Nb₂CaO₄ (Pnma, no. 62) was studied in HSE06, where its calculated least direct gap equals 0.38 eV.
AlBiTeO₆ (P312, no. 149) was studied in r2SCAN, where its density equals 6.81 g/cm³, its energy above competing phases equals -12 meV/atom and its cohesive energy equals 4.63 eV/atom.
W₃Zn₃O₈ (P6₃mc, no. 186) was studied in r2SCAN, where its magnetic moment equals 0.0 μB/atom.
Within r2SCAN, Ga₅Hg₄KSe₆S₆ (P1, no. 1) is found to have a magnetic moment of 0.0 μB/atom.
CdBeSi₂As₄ (I-4, no. 82) was studied in HSE06, where its calculated least direct gap equals 1.84 eV and its calculated band gap with spin-orbit coupling equals 1.69 eV.
Within r2SCAN, Hg₃GeP₂Se₂ (P-4m2, no. 115) is found to have a magnetic moment of 0.0 μB/atom.
the MoHfO₅(100) surface (C2/c, no. 15) was studied in r2SCAN, where its surface energy equals 0.5 J/m2.
Mg₃Ba₅K₂H₁₈ (R-3m, no. 166) was studied in r2SCAN, where its electronic permittivity by r2SCAN equals 3.90.
Within r2SCAN, with faces that a learned potential relaxed and DFT didn't, SrO₂ (I4/mmm, no. 139) is found to have a formation energy of a 5 nm particle, from slabs that a learned potential relaxed and DFT didn't of -2.016 eV per atom.
Os₃GdNaSi₃ (P4/nmm, no. 129) was studied in r2SCAN, where its density equals 9.83 g/cm³, its energy above competing phases equals 84 meV/atom, its cohesive energy equals 5.92 eV/atom and its states at Fermi level equals 0.26 per eV per atom.
Within r2SCAN+rVV10, cubic perovskite NbRbO₃ is found to have a magnetic moment of 0.0 μB/atom.
the SnMg₂PbO₆(01-12) surface (R3, no. 146) was studied in r2SCAN, where its surface energy equals 1.4 J/m2.
NiPbBi2 (Pnma) was studied in r2SCAN, where its formation energy equals 0.0 eV/atom.
Within r2SCAN, Au₁₂V₃₆C₂₅ (Cm, no. 8) is found to have a volume of 11 Å³/atom.
the CdTb₂S₄(311) surface (Fd-3m, no. 227) was studied in r2SCAN, where its surface energy equals 0.7 J/m2.
Zn₂Ba₄O (P4/nmm, no. 129) was studied in PBEsol, where its magnetic moment equals 0.0 μB/atom.